We ran r2SCAN on an ordered alloy with Co substituting for 1 of 8 Ti atoms in TiN (Fm-3m, #225) (neutral Ti7CoN8 cell of symmetry Fm-3m, in tension along [100], other stresses relaxed) and found that its Co-N bond length (most elongated bond of this type) under a tensile strain of 12.5% is 2.506 Å, its Co-N bond length (most elongated bond of this type) under a tensile strain of 15% is 2.576 Å, its Co-N bond length (most elongated bond of this type) under a tensile strain of 17.5% is 2.650 Å and its Co-N bond length (most elongated bond of this type) under a tensile strain of 20% is 2.722 Å.